At the scalar-relativistic Hartree-Fock level, an isolated Mg⁰–Pt⁰ atom pair (zero of energy at infinitely separated atoms, lowest electronic state obtained) (remark: not checked against measurements) shows an interatomic potential energy U(r) at r = 0.25 Å of 8850.5 eV, an interatomic potential energy U(r) at r = 0.3 Å of 5657.3 eV, an interatomic potential energy U(r) at r = 0.35 Å of 3803.1 eV, an interatomic potential energy U(r) at r = 0.4 Å of 2658.7 eV, an interatomic potential energy U(r) at r = 0.45 Å of 1901.2 eV and an interatomic potential energy U(r) at r = 0.5 Å of 1380.1 eV.